DFT results

We ran transition-state theory on RPBE//r2SCAN+rVV10 on the reaction Ga-O-H* + HfCl4 → Ga-O-HfCl3* + HCl (next cycle's ligand exchange; following O-H* + GaMe3 → O-GaMe2* + CH4 and then O-GaMe2* + H2O → O-GaMe(OH)* + CH4 and then O-GaMe(OH)* + H2O → O-Ga(OH)2* + CH4; the grafted Ga is bonded to one O and one OH of the surface) on α-cristobalite SiO2(101) with 4.9 single silanols per nm² (1.63 nm² cell) (remark: r2SCAN+rVV10 missed its lab check on barriers; the products lie above the transition state) and found that its lg(k/s⁻¹), adsorbed state → TS, at 100 °C is 2.4, its lg(k/s⁻¹), adsorbed state → TS, at 200 °C is 4.7, its lg(k/s⁻¹), adsorbed state → TS, at 300 °C is 6.2 and its lg(k/s⁻¹), adsorbed state → TS, at 400 °C is 7.3.

When the etch step (*N)2(*NH)SnF + HF(g) + H2O(g) → (*N)2SnF2···*NH2 + H2O(g) (HF adding across the Sn-N back bond (to *NH), with H2O as the proton's relay; Sn in place of the reacting Si atom) on β-Si3N4(0001) with NH2 and NH coverages of 6.0 and 6.0 nm⁻² (cell area 1.50 nm²) is calculated with transition-state theory on RPBE//r2SCAN+rVV10 (remark: r2SCAN+rVV10 missed its lab check on barriers; a lower path may exist), the log₁₀[k(25 °C)/s⁻¹] for reaction from the adsorbed complex is -14.0, the log₁₀[k(250 °C)/s⁻¹] for reaction from the adsorbed complex is -3.0 and the log₁₀[k(600 °C)/s⁻¹] for reaction from the adsorbed complex is 2.8.

When the reaction NH2* → NH* + H* (decomposition of an adsorbed fragment; the group's H moves to a surface Si atom that is two bonds from its site) at two neighbouring top atoms (Si-NH2 and bare Si) on otherwise H-covered 4H-SiC(0001) (0.98 nm² supercell) is calculated with transition-state theory on HSE06-D3(BJ)//r2SCAN+rVV10 (remark: r2SCAN+rVV10 missed its lab check on barriers), the log k (base 10, s⁻¹), 1100 °C is 6.5, the log k (base 10, s⁻¹), 1350 °C is 7.4 and the log k (base 10, s⁻¹), 1600 °C is 8.2.

We ran transition-state theory on r2SCAN+rVV10 on the etch step *AlF + *F → AlF2(g) (the Al is an adatom, and takes F from the terrace) on Al(111) with 0.9 F per nm² on its terrace (1.10 nm² cell) (remark: not checked against measurements; the products lie above the transition state; the saddle may be that of another motion) and found that its log₁₀ k at 25 °C (k in s⁻¹, from the initial state) is 11.6, its log₁₀ k at 250 °C (k in s⁻¹, from the initial state) is 11.9 and its log₁₀ k at 600 °C (k in s⁻¹, from the initial state) is 12.1.

We ran transition-state theory on HSE06-D3(BJ)//r2SCAN+rVV10 on the reaction SiCl2(g) → SiCl2* (addition to dangling bonds; the Si atom bridges the two sites) at the two atoms of one dimer (bare Si and bare Si) on otherwise H-covered Si(001)-2×1 (2.36 nm² cell) (remark: r2SCAN+rVV10 missed its lab check on barriers; a lower path may exist) and found that its lg(k/s⁻¹), adsorbed state → TS, at 400 °C is 5.7, its lg(k/s⁻¹), adsorbed state → TS, at 600 °C is 7.2, its lg(k/s⁻¹), adsorbed state → TS, at 800 °C is 8.1 and its lg(k/s⁻¹), adsorbed state → TS, at 1000 °C is 8.8.

We ran transition-state theory on rev-vdW-DF2//r2SCAN+rVV10 on the etch step *NbCl3 + *Cl → NbCl4(g) (the Nb is an adatom, and takes Cl from the terrace) on (110) surface of niobium carrying 4.9 Cl per nm² on the terrace (1.23 nm² supercell) (remark: not checked against measurements; the products lie above the transition state) and found that its base-10 logarithm of the rate constant over the barrier, in s⁻¹, at 25 °C is -0.3, its base-10 logarithm of the rate constant over the barrier, in s⁻¹, at 250 °C is 5.5 and its base-10 logarithm of the rate constant over the barrier, in s⁻¹, at 600 °C is 8.5.

When the etch step *RuCl + *Cl → RuCl2(g) (the Ru is an adatom, and takes Cl from the terrace) on (0001) surface of ruthenium carrying 1.0 Cl per nm² on the terrace (1.01 nm² supercell) is calculated with transition-state theory on RPBE//r2SCAN+rVV10 (remark: not checked against measurements; a higher saddle may lie on the way; the products lie above the transition state), the base-10 logarithm of the rate constant over the barrier, in s⁻¹, at 25 °C is -0.7, the base-10 logarithm of the rate constant over the barrier, in s⁻¹, at 250 °C is 5.0 and the base-10 logarithm of the rate constant over the barrier, in s⁻¹, at 600 °C is 8.0.

We ran transition-state theory on rev-vdW-DF2//r2SCAN+rVV10 on the reaction O-GaMe2* + H2O → O-GaMe(OH)* + CH4 (co-reactant's ligand exchange; following O-H* + GaMe3 → O-GaMe2* + CH4; the grafted Ga is bonded to one O and one OH of the surface) on hydroxylated wz-ZnO(0001) with 5.6 bridging OH per nm² (1.08 nm² supercell) (remark: r2SCAN+rVV10 missed its lab check on barriers; the barrier may be largely the molecule's release from another site; the polar slab has an unscreened field) and found that its lg(k/s⁻¹), adsorbed state → TS, at 400 °C is 4.6.